formula	symmetry	system	functional	specific surface energy [J/m^2]
BaCaTe$_4$	P4/nbm	(100) face, 6.9 Å film	PET-MAD-S 1.6 (machine-learned potential)	0.40
NiPt	P3m1	(11$\bar{2}$0) face, 8.0 Å film	MEAM (force field)	2.02